According to vdW-DF2, tetragonal Ti₂InGe [P4/mmm] has an elastic stiffness coefficient c44 of 36.04 GPa.
At the HSEsol level, Co2MgSi [Fm-3m] shows an elastic stiffness coefficient c44 of 141.8 GPa, a Poisson's ratio (Voigt–Reuss–Hill average) of 0.222, a longitudinal sound speed in the polycrystalline material of 7.716 km s⁻¹, a v_t (polycrystal) of 4.613 km s⁻¹ and a Debye temperature from elastic constants of 687.5 K.
At the SevenNet-0 (machine-learned potential) level, rhombohedral Sc₄AuNi₂Zn [R-3m] shows an elastic stiffness coefficient c44 of 14.22 GPa, a Poisson's ratio (Voigt–Reuss–Hill average) of 0.421, a longitudinal sound speed in the polycrystalline material of 4.190 km s⁻¹, a v_t (polycrystal) of 1.546 km s⁻¹ and a Debye temperature from elastic constants of 201.1 K.
At the SevenNet-0 (machine-learned potential) level, tetragonal Y₆In₂CN [P4/mmm] shows an elastic stiffness coefficient c44 of 27.46 GPa, a Poisson's ratio (Voigt–Reuss–Hill average) of 0.305, a longitudinal sound speed in the polycrystalline material of 4.577 km s⁻¹, a v_t (polycrystal) of 2.424 km s⁻¹ and a Debye temperature from elastic constants of 282.0 K.